compound; space group; system; method; remark; result
Ta7Pt; I4/mmm; -1% uniaxial strain along [100]; BLYP; -; "electronic DOS in a window of about ±0.2 eV centered on the Fermi energy 0.743 states/eV per atom; strain energy per atom 1.051 meV/atom; uniaxial stress (tension positive) -1.790 GPa"
InGaSbN; P4/nmm; -; GAM; -; electronic DOS in a window of about ±0.2 eV centered on the Fermi energy 0.272 states/eV per atom
Li4S3OH4; Pm; -; HSE06; -; "nearest-neighbor distance averaged over O atoms 0.965 Å; nearest-neighbor distance averaged over S atoms 1.341 Å"
In2SnS5; P1; constrained to the In2SnSe5 lattice; HSE06; -; calculated E_gap 2.4 eV
Ga3P2Sb; I-4m2; (001) in-plane biaxial strain of +2.4%; r2SCAN; doubtful: the differences between the cells may be largely numerical noise or rounding; lowest q = 0 optical phonon frequency ν_opt (minus sign if imaginary) 63.42 1/cm
Cu10CoNi; I4/mmm; -; PBEsol; -; "elastic constant C13 156.8 GPa; elastic constant C33 214.1 GPa; elastic constant C44 102.4 GPa; largest local magnetic moment (spin contribution) 1.540 Bohr magnetons; Voigt-Reuss-Hill Poisson ratio ν_VRH 0.344; aggregate compressional wave velocity VP 5.266 km/s"
Cu2Ga2STe3; C2; [100], [010] shear strain component = +5.4%; r2SCANh; -; calculated E_gap 1.3 eV
ordered GaAs0.25P0.75; Amm2; -; PET-OMat-S+D3(BJ) (machine-learned potential); -; "highest zone-center phonon frequency of the computed cell 385.5 1/cm; ΔH_mix relative to GaAs (P42/mnm) and GaP (P42/mnm) 6.085 meV/atom"